With DFT (PBEsol), we obtain for an arsenic atom occupying a selenium lattice site (As_Se) in Cu₂PdGeSe₄ (#121) (1 out of 16) a substitutional energy of 0.50 eV.
Calculations on PtAu₅Zn₂ (#160) (intermediate pair configuration) with r2SCAN+SOC (remark: doubtful) yield a density of states within about 0.4 eV of the Fermi energy of 0.333 states/eV per atom.
With DFT (PBEsol), we obtain for Sb substituting for Sn (9-fold site) in Ca3Ni2Sn4 (C2/m) (1 in 16) a substitutional energy of -0.26 eV.
Calculations on a phosphorus atom occupying a sulfur lattice site (P_S) (3-fold site) in Bi₅S₈ (#216) (1 out of 16) with DFT (PBEsol) yield a density of states within about 0.4 eV of the Fermi energy of 0.373 states/eV per atom.